Calculated properties

When nitrosyl fluoroborate in Pnma, no. 62 (element: N, hole: whole) is calculated with r2SCAN, with a whole hole, the first-inflection energy of the nitrogen K absorption edge with a full 1s core hole is 401.6 eV, the position of the first N K-edge XANES peak (full core hole) is 402.0 eV, the X-ray absorption cross section at the first maximum of the nitrogen K edge in the full-core-hole approximation is 17.228 Mb and the energy of the strongest N K-edge peak (full core hole) is 402.0 eV.
We ran B3LYP on Li2Ti3Pd2AgInAl2 in Imm2 and found that its formation energy per atom is -0.48 eV/atom.